Calculations on an O atom (neighbours Ga at 1.85 Å (which has 4 O), Ga at 1.86 Å (4 O), Ga at 1.92 Å (5 O)) in amorphous-phase Ga2O3 (defect-free, quenched sample 5, 1 eV broadening, energy scale calibrated to ZnO's measured peak) with LAK with a full core hole on r2SCAN geometries (remark: not checked against measurements; a learned potential made the glass) yield an O K-edge absorption cross section at the 1st of 2 peaks of 1.28 Mb and a σ_abs at O K-edge peak 2 of 2 of 0.97 Mb.

Calculations on the reaction N2* → 2 N* on Si-terminated tetragonal WSi2(112) precovered with 14.5 Si per nm² (1.24 nm² cell) with rev-vdW-DF2 (remark: not checked against measurements; the surface itself rearranges; the layer rearranges into a lower form than its reference; an adsorbed state may be short-lived; the search may have missed a lower arrangement of the layer) yield a reaction energy with each species adsorbed separately of -3.13 eV.

With DFT-r2SCAN, we obtain for iron incorporated on the germanium sublattice in rutile germanium oxide [P42/mnm] (in its lowest form at each charge) (remark: not checked against measurements) a relaxation volume of the defect with charge +1, electron chemical potential at the VBM of -0.5 Å^3 and a relaxation volume (charge state +1, electron reservoir at the CBM) of 7.7 Å^3.

Calculations on an In atom (bonded to 6 O; 3.97 Å from the defect) at interstitial H (charge +1; as a hydroxyl; nearest metals In at 2.6 Å, In at 2.7 Å, In at 2.7 Å, In at 3.0 Å and In at 3.1 Å) in amorphous indium gallium zinc oxide with an atomic ratio of In:Ga:Zn = 4:1:1 with LAK on r2SCAN geometries (remark: such values missed their lab check, which had only other elements; a learned potential made the glass) yield a ¹¹⁵In NMR quadrupolar coupling parameter C_Q of 227 MHz.

Calculations on Mn-doped 4H-SiC (P6₃mc, 1.56% of Si sites substituted, 7.6×10²⁰ cm⁻³) (periodic array of neutral dopants, site beside 4 C (quasi-cubic), at the undoped r2SCAN lattice, site symmetry 3m, no spin-orbit coupling) with LAK on r2SCAN geometries (remark: not checked against measurements; another form is close in energy, and other methods may prefer it) yield a calculated mean energy of the 2nd-lowest spin-majority impurity band within the band gap above the VB edge of 1.67 eV, a calculated second-lowest majority-spin gap impurity band minimum relative to the VBM of 1.59 eV, a calculated E_top of the second-lowest majority-spin gap impurity band, referenced to E_V of 1.75 eV, a filling fraction of the second-lowest in-gap impurity band in the majority-spin channel of 0.0 %, a Mn character of the second-lowest majority-spin impurity band in the band gap of 54 % and a projected weight on the manganese dopant's neighbours of the second-lowest majority-spin impurity band in the band gap of 23 %.

With DFT-HSE06, we obtain for B at the Si site with added H near the interface of a HfO2/SiO2 bilayer on Si0.75Ge0.25(001) strained to match Si (7.3 Å into the Si0.75Ge0.25 from interface 1, the upper (001) face of Si0.75Ge0.25 against SiO2) (remark: one site in one model; one charge is only metastable; the passivant doesn't stay bonded at the defect; this method missed its lab check) an E(0/-2) − E_V, with E_V of Si0.75Ge0.25 of 1.09 eV and an E(-1/-2) − E_V, with E_V of Si0.75Ge0.25 of 1.00 eV.

Calculations on volume diffusion of Be in fcc Rh with DFT-r2SCAN (remark: this method missed its lab check) yield a substitutional Be energy relative to the most stable Be site there of 0.00 eV, an excess energy of the Be_Rh–V_Rh defect complex over the most favorable Be state there of 1.79 eV and an E(Be interstitial or interstitialcy) − E(most stable Be state there) of 1.32 eV.

Calculations on Te on O's site in bixbyite In2O3 [Ia-3] (net spin 1 μB at charge +3 and 0 μB at charge +2, in a metastable form at charge +2) with DD-r2SCAN (remark: it has rearranged away from the named sites; one charge is never the lowest (negative U); the host also self-traps holes; such barriers missed their lab check, and real ones can be far lower) yield a non-radiative hole-capture barrier by Marcus theory, starting from charge state +2 of 0.24 eV.

Calculations on Br-segregated Mo(001)/TiN(001) coincidence interface (substituting for Mo 1.8 Å from the interface plane, one solute atom per 0.79 nm², matched at 8:9 surface cells, rotated by 45°, TiN strained by -0.7% and -0.7%) with DFT-r2SCAN (remark: not checked against measurements; an idealized interface, with no sites tried inside the TiN) yield a dopant or impurity segregation energy, bulk Mo substitutional site as zero (negative if trapped) of -3.02 eV.

With PBEsol on HSE06 geometries, we obtain for molybdenum incorporated on the aluminum sublattice in alpha-aluminium oxide (charge 0, spin 3/2, about C3 symmetry, nucleus: Al with 6 O at 1.84 to 2.02 Å, 2.7 Å from the atom with the most spin) a quadrupole coupling constant C_Q(²⁷Al) of 3.53 MHz and a spin density integrated over the atom's Voronoi cell of 0.008 electrons.

With DFT-HSE06, we obtain for a Si vacancy near the interface of SiO2 on the (1-100) face of 4H-SiC (5.6 Å into the 4H-SiC from interface 2, at a site bonded to 4 C) (remark: one site in one model; the defect moves or rebonds away from this site; this method missed its lab check) a vertical +2-to-+1 level measured from the valence band maximum of 4H-SiC of 1.64 eV, an energy gained by relaxing the defect in charge state +1 from the geometry of charge state +2 of 0.36 eV, a vertical +1-to-+2 level measured from the valence band maximum of 4H-SiC of 0.91 eV, an energy gained by relaxing the defect in charge state +2 from the geometry of charge state +1 of 0.37 eV and a mass-weighted distortion ΔQ (+2/+1) of 0.8 amu^½ Å.

With PBEsol on rescaled r2SCAN geometries, we obtain for an unsupported 1.13-nm-thick nanosheet with (11-20) faces, made of molybdenum phosphide [P-6m2] (7 atomic layers, with 5.6 H atoms/nm² adsorbed in an ordered layer on the top face, 300 K, current along [1-100]) (remark: not checked against measurements; functionals differ widely on its moments) a Sharvin conductance per unit width with E_F shifted by -0.2 eV of 3.79 G₀/nm, a Sharvin conductance per unit width with E_F shifted by -0.1 eV of 3.19 G₀/nm, a Sharvin conductance per unit width with E_F shifted by +0.1 eV of 3.99 G₀/nm and a Sharvin conductance per unit width with E_F shifted by +0.2 eV of 3.79 G₀/nm.

With DFT-r2SCAN, we obtain for a vacant oxygen site near the boundary between the Al2O3 overlayer and indium-terminated InP(001) (5.8 Å into the amorphous Al2O3 from interface 1, the upper cation-terminated (001) face of InP against Al2O3, at a site bonded to 3 Al) (remark: one site in one model; one charge is only metastable; a nearby site is lower; a lower state of another sort isn't counted; not converged with the cell's size; a lower structure may be missing; the same calculation in HSE06 missed its lab check) an E(+2/+1) − E_V, with E_V of InP of 1.95 eV and an E(+2/0) − E_V, with E_V of InP of 1.84 eV.

With ωB97X-D3(BJ), we obtain for the TS of the protolysis SiBr3I(g) + HI(g) → SiBr2I2(g) + HBr(g) (singlet path) a d(Si–Br) of the breaking bond of 2.47 angstrom, a Mayer bond order (MBO) of the Si–Br bond being broken of 0.71, a d(H–I) of the breaking bond of 2.05 angstrom, a Mayer bond order (MBO) of the H–I bond being broken of 0.32, a length of the forming Si–I bond of 2.71 angstrom and a forming-bond Si-I Mayer BO of 0.74.

With LAK on r2SCAN geometries, we obtain for an In atom (bonded to 5 O; 3.64 Å from the defect) at an O vacancy (charge +2; the missing O was bonded to 2 In and 1 Ga; nearest metals Ga at 2.4 Å, In at 2.4 Å, In at 2.4 Å, Zn at 3.0 Å and In at 3.6 Å) in amorphous indium gallium zinc oxide with an atomic ratio of In:Ga:Zn = 1:2:1 (remark: such values missed their lab check, which had only other elements; a learned potential made the glass) a ¹¹⁵In NMR quadrupolar coupling parameter C_Q of -181 MHz.

Calculations on a Cl atom (in C3H9ClSbSeSi; bonded to Sb) of the adsorbed product of the step O-SbCl2* + Se(SiMe3)2 → O-SbCl(Se(SiMe3))* + SiMe3Cl (earlier: SbCl3 binds at O-H and loses Cl as HCl) on α-cristobalite SiO2(101) with 4.9 single silanols per nm² (coverage 0.61 per nm²) with r2SCAN on r2SCAN+rVV10 geometries (remark: the product may have lower forms; less sure, as electrons probably drifted into a level that the hole pulls down) yield a Cl Bader charge (core-hole state, incl. hole charge) of 0.06 e and an extra electrons in the adsorbate's Bader volumes with the core hole relative to the ground state (overestimate of charge transfer) of 0.14.